Computed values

Calculations on Mn₂CoB (C2/m) with DFT (r2SCAN) yield a shear modulus μ of 95 GPa and a Young's modulus (Y) of 231 GPa. Calculations on Fr₄SnTe₄ (P4̄3n) with r2SCAN+rVV10 yield a shear modulus μ of 4 GPa and a Young's modulus (Y) of 10 GPa. Calculations on LiMnO₂ (I4₁/a) with r2SCAN+U yield a shear modulus μ of 78 GPa and a Young's modulus (Y) of 191 GPa. With DFT (r2SCAN), we obtain for Mn2FeAl8 (Cmcm) a shear modulus μ of 79 GPa and a Young's modulus (Y) of 189 GPa. Calculations on SrCo₂Rh₃ (P6/mmm) with DFT (r2SCAN) yield a shear modulus μ of 60 GPa and a Young's modulus (Y) of 156 GPa. Calculations on Mn2Al9 (C2/m) with DFT (r2SCAN) yield a shear modulus μ of 61 GPa and a Young's modulus (Y) of 149 GPa. With DFT (r2SCAN), we obtain for TiW3Mn4 (Im-3m) a shear modulus μ of 131 GPa and a Young's modulus (Y) of 340 GPa. With DFT (r2SCAN), we obtain for Co₄ZnAl₃ (Im3̄m) a shear modulus μ of 131 GPa and a Young's modulus (Y) of 322 GPa. Calculations on Cr₃Co₂SiC (Fd3̄m) with DFT (r2SCAN) yield a shear modulus μ of 144 GPa and a Young's modulus (Y) of 366 GPa. In experiments on GeS2 (amorphous), the shear modulus is 6.06 GPa (glass, listed for glass transition range) and the Young's modulus is 20 GPa. Calculations on GeS₂ (P3̄m1) with DFT (r2SCAN) yield a shear modulus μ of 21 GPa and a Young's modulus (Y) of 51 GPa. In experiments on TiSi (Pnma), the Young's modulus is 214.84 GPa. Calculations on TiSi (Cmcm) with DFT (r2SCAN) yield a shear modulus μ of 99 GPa and a Young's modulus (Y) of 244 GPa. With r2SCAN+rVV10, we obtain for BaTaNS₂ (P4mm) a shear modulus μ of 47 GPa and a Young's modulus (Y) of 118 GPa.